Simulation summary

Q: What does LDA give for HfTiS₂Se₂ (C2/m, No. 12)?
A: The calculated gap between filled and empty levels is 0.000 eV.

Q: What does mBEEF give for a neutral Ga-on-Mg antisite in MgGa2SnO6 (P-3m1) (40-atom cell)?
A: The calculated gap between filled and empty levels is 0.000 eV.